First-principles data

Task: estimate the PBEsol (partly with r²SCAN force constants) + T-matrix and Boltzmann transport result for Ca_Si in 4H-SiC in P63mc (4H polytype, quasi-cubic Si site, q = +1, spin moment 3 μB, defect density 1e20 cm⁻³, without phonon-carrier scattering) (remark: the same calculation in r2SCAN missed its lab check on dopants that give free carriers; leaves out scattering by the defect's spin or reorientation; from a small supercell, whose images affect the defect strongly).
Answer: average mass-only phonon-defect scattering rate at 2 THz 0.016 ns⁻¹, average mass-only phonon-defect scattering rate at 3 THz 0.087 ns⁻¹, average mass-only phonon-defect scattering rate at 4 THz 0.32 ns⁻¹, average mass-only phonon-defect scattering rate at 6 THz 2.7 ns⁻¹, average mass-only phonon-defect scattering rate at 8 THz 21 ns⁻¹ and average mass-only phonon-defect scattering rate at 12 THz 18 ns⁻¹

Task: estimate the r²SCAN + T-matrix and Boltzmann transport result for C_O in c-In2O3 (net charge -1, 1 unpaired e⁻, 1E20 defects/cc, free-carrier scattering omitted) (remark: this method missed its lab check on dopants that give free carriers; leaves out scattering by the defect's spin or reorientation; the change in the bonds probably reaches beyond the atoms calculated).
Answer: average mass-only phonon-defect scattering rate at 0.5 THz 1.9e-05 ns⁻¹, average mass-only phonon-defect scattering rate at 1 THz 0.00028 ns⁻¹, average mass-only phonon-defect scattering rate at 1.5 THz 0.0014 ns⁻¹, average mass-only phonon-defect scattering rate at 2 THz 0.0041 ns⁻¹, average mass-only phonon-defect scattering rate at 3 THz 0.015 ns⁻¹ and average mass-only phonon-defect scattering rate at 4 THz 0.018 ns⁻¹

Task: estimate the r²SCAN + T-matrix and Boltzmann transport result for Te on P's site in zinc-blende InP in F-43m (charge +1, no free-carrier scattering, 1e20 defects/cm³) (remark: this method missed its lab check on dopants that give free carriers).
Answer: average mass-only phonon-defect scattering rate at 0.5 THz 0.038 ns⁻¹, average mass-only phonon-defect scattering rate at 1 THz 1.0 ns⁻¹, average mass-only phonon-defect scattering rate at 1.5 THz 17 ns⁻¹, average mass-only phonon-defect scattering rate at 2 THz 18 ns⁻¹ and average mass-only phonon-defect scattering rate at 3 THz 8.0 ns⁻¹

Task: estimate the r²SCAN + T-matrix and Boltzmann transport result for As on Si's site in beta-Si3N4 in P63/m (charge -1, As relaxed off the site, like an interstitial beside a vacancy, no free-carrier scattering, 1e20 defects/cm³) (remark: this method missed its lab check on dopants that give free carriers; this method makes the pure crystal's conductivity far too high).
Answer: average mass-only phonon-defect scattering rate at 2 THz 0.41 ns⁻¹, average mass-only phonon-defect scattering rate at 3 THz 3.3 ns⁻¹, average mass-only phonon-defect scattering rate at 4 THz 10 ns⁻¹, average mass-only phonon-defect scattering rate at 6 THz 95 ns⁻¹, average mass-only phonon-defect scattering rate at 8 THz 79 ns⁻¹ and average mass-only phonon-defect scattering rate at 12 THz 52 ns⁻¹

Task: estimate the HSE06 (partly with r²SCAN force constants) + T-matrix and Boltzmann transport result for Al_Ga in monoclinic Ga2O3 (neutral defect on the tetrahedral Ga site, concentration 1 × 10²⁰ cm⁻³) (remark: the same calculation in r2SCAN missed its lab check; the longest shear waves are probably too slow).
Answer: average mass-only phonon-defect scattering rate at 1 THz 0.028 ns⁻¹

Q: What does HSE06 (partly with r²SCAN force constants) + T-matrix and Boltzmann transport give for S on Ge's site in diamond-cubic Ge in Fd-3m (neutral, 1e20 defects/cm³) (remark: the same calculation in r2SCAN missed its lab check; rough, as its electronic state depends on the k-points; the force constants are rough)?
A: The average mass-only phonon-defect scattering rate at 0.5 THz is 0.0032 ns⁻¹, the average mass-only phonon-defect scattering rate at 1 THz is 0.054 ns⁻¹, the average mass-only phonon-defect scattering rate at 1.5 THz is 0.32 ns⁻¹, the average mass-only phonon-defect scattering rate at 2 THz is 2.1 ns⁻¹, the average mass-only phonon-defect scattering rate at 3 THz is 13 ns⁻¹ and the average mass-only phonon-defect scattering rate at 4 THz is 17 ns⁻¹.

Task: estimate the r²SCAN + T-matrix and Boltzmann transport result for N on Ge's site in zinc-blende GeSi in F-43m (ordered model, charge -1, N relaxed off the site, no free-carrier scattering, 1e20 defects/cm³) (remark: this method missed its lab check on dopants that give free carriers; the real, disordered material conducts heat much less well; its structure depends on the supercell's size).
Answer: average mass-only phonon-defect scattering rate at 0.5 THz 0.0062 ns⁻¹, average mass-only phonon-defect scattering rate at 1 THz 0.098 ns⁻¹, average mass-only phonon-defect scattering rate at 1.5 THz 0.50 ns⁻¹, average mass-only phonon-defect scattering rate at 2 THz 1.7 ns⁻¹, average mass-only phonon-defect scattering rate at 3 THz 14 ns⁻¹ and average mass-only phonon-defect scattering rate at 4 THz 55 ns⁻¹

Task: estimate the HSE06 (partly with r²SCAN force constants) + T-matrix and Boltzmann transport result for Zn_Ga in zincblende GaAs in F-43m (charge state -1, free-carrier scattering neglected, defect concentration 1 × 10²⁰ cm⁻³) (remark: the same calculation in r2SCAN missed its lab check on dopants that give free carriers; the change in the bonds probably reaches beyond the atoms calculated).
Answer: average mass-only phonon-defect scattering rate at 0.5 THz 4.1e-05 ns⁻¹, average mass-only phonon-defect scattering rate at 1 THz 0.00079 ns⁻¹, average mass-only phonon-defect scattering rate at 1.5 THz 0.0060 ns⁻¹, average mass-only phonon-defect scattering rate at 2 THz 0.048 ns⁻¹, average mass-only phonon-defect scattering rate at 3 THz 0.19 ns⁻¹ and average mass-only phonon-defect scattering rate at 4 THz 0.028 ns⁻¹

Task: estimate the HSE06 (partly with r²SCAN force constants) + T-matrix and Boltzmann transport result for Cu on Al's site in AlSb in F-43m (charge -2, no free-carrier scattering, 1e20 defects/cm³) (remark: the same calculation in r2SCAN missed its lab check on dopants that give free carriers).
Answer: average mass-only phonon-defect scattering rate at 0.5 THz 0.0058 ns⁻¹, average mass-only phonon-defect scattering rate at 1 THz 0.13 ns⁻¹, average mass-only phonon-defect scattering rate at 1.5 THz 1.6 ns⁻¹, average mass-only phonon-defect scattering rate at 2 THz 7.7 ns⁻¹ and average mass-only phonon-defect scattering rate at 3 THz 5.2 ns⁻¹

Q: What does r²SCAN + T-matrix and Boltzmann transport give for C_N in 2H-AlN (charge 0, 1 unpaired e⁻, defect conc. 1E20/cm³) (remark: this method missed its lab check; leaves out scattering by the defect's spin or reorientation)?
A: The average mass-only phonon-defect scattering rate at 2 THz is 0.00060 ns⁻¹, the average mass-only phonon-defect scattering rate at 3 THz is 0.0030 ns⁻¹, the average mass-only phonon-defect scattering rate at 4 THz is 0.0094 ns⁻¹, the average mass-only phonon-defect scattering rate at 6 THz is 0.051 ns⁻¹, the average mass-only phonon-defect scattering rate at 8 THz is 0.25 ns⁻¹ and the average mass-only phonon-defect scattering rate at 12 THz is 0.16 ns⁻¹.

Task: estimate the PBEsol (partly with r²SCAN force constants) + T-matrix and Boltzmann transport result for Ce_C in cubic diamond (C) (neutral charge state, defect density 1×10²⁰ cm⁻³) (remark: the same calculation in r2SCAN missed its lab check; from a small supercell, whose images affect the defect strongly).
Answer: average mass-only phonon-defect scattering rate at 4 THz 11 ns⁻¹, average mass-only phonon-defect scattering rate at 6 THz 390 ns⁻¹, average mass-only phonon-defect scattering rate at 8 THz 490 ns⁻¹, average mass-only phonon-defect scattering rate at 12 THz 85 ns⁻¹, average mass-only phonon-defect scattering rate at 16 THz 57 ns⁻¹ and average mass-only phonon-defect scattering rate at 24 THz 80 ns⁻¹

Task: estimate the HSE06 (partly with r²SCAN force constants) + T-matrix and Boltzmann transport result for N_O in cassiterite (SnO2) (charge state -1, free-carrier scattering neglected, defect concentration 1 × 10²⁰ cm⁻³) (remark: the same calculation in r2SCAN missed its lab check on dopants that give free carriers).
Answer: average mass-only phonon-defect scattering rate at 1.5 THz 0.00019 ns⁻¹, average mass-only phonon-defect scattering rate at 2 THz 0.00056 ns⁻¹, average mass-only phonon-defect scattering rate at 3 THz 0.0023 ns⁻¹, average mass-only phonon-defect scattering rate at 4 THz 0.0088 ns⁻¹, average mass-only phonon-defect scattering rate at 6 THz 0.18 ns⁻¹ and average mass-only phonon-defect scattering rate at 8 THz 4.0 ns⁻¹